| Compound | Symmetry | System | Functional | Remark | Surface energy [J m⁻²] | experiment |
|---|---|---|---|---|---|---|
| (110) TiVSi4 surface | #22 | d_slab = 4.0 Å | SevenNet-0 (machine-learned potential) | - | 1.55 | - |
| (110) TiNbRu2 surface | #123 | d_slab = 4.3 Å | DFT (PBE) | doubtful: it includes the strain energy of another functional's geometry | 2.12 | - |
| (010) GaAl4AsSb4 surface | #1 | d_slab = 6.5 Å | DFT (r2SCAN) | - | 0.69 | - |
| WMo6 | C2/m | (110) surface, 8.6 Å film | PET-OMAD-S (machine-learned potential) | - | 3.23 | - |
| (100) Li2Sr2CTe surface | #31 | d_slab = 4.1 Å | DFT (LDA) | doubtful: it includes the strain energy of another functional's geometry | 0.51 | - |
| TiPdSi | F-43m | (110) surface, 6.2 Å film | WC | doubtful: it includes the strain energy of another functional's geometry | 2.32 | - |
| (110) chalcopyrite copper indium diselenide surface | - | d_slab = 8.3 Å | DFT (PBE) | - | 0.32 | - |
| (101) L1₀-ordered AuAg surface | - | d_slab = 12.0 Å | DFT (PBE) | - | 0.74 | - |
| (0001) D019 Ti3Sn surface | - | d_slab = 9.4 Å | DFT (PBE) | doubtful: it includes the strain energy of another functional's geometry | 1.51 | - |
| brookite TiO2 | Pbca | (010) surface, 9.2 Å film | SevenNet-0 (machine-learned potential) | - | 0.75 | TiO2 (brookite, Pbca): mean surface energy = 1 J/m² (calorimetry) |
| (110) PdNi3 surface | #47 | d_slab = 4.1 Å | SevenNet-0 (machine-learned potential) | - | 1.41 | - |
| CoAgAl | I4mm | (100) surface, 7.3 Å film | DFT (PBE) | - | 1.80 | - |
| CuNbO3 | R-3c | (11-20) surface, 5.1 Å film | AM05 | doubtful: it includes the strain energy of another functional's geometry | 0.81 | - |
| (110) NbNiSi surface | #216 | d_slab = 7.9 Å | DFT (LDA) | - | 2.16 | - |
| (010) monoclinic KO3Cl surface | - | d_slab = 11.2 Å | BLYP | doubtful: it includes the strain energy of another functional's geometry | 0.12 | - |
| LaMn2Ge2 | I4/mmm | (101) surface, 11.3 Å film | MACE-MPA-0 (machine-learned potential) | - | 1.22 | - |